Calculated properties

Calculations on gamma-LiBO2 (element: B, hole: whole) with r2SCAN, with a whole hole yield a first inflection point of the B K-edge with a full core hole of 197.4 eV, a position of the lowest-energy peak in the boron K-edge X-ray absorption spectrum calculated with a full 1s core hole of 197.9 eV, a cross-section σ at the first boron K-edge NEXAFS peak with a full 1s hole of 17.967 Mb and a B K-edge XAS energy at maximum intensity, E_max (FCH) of 197.9 eV.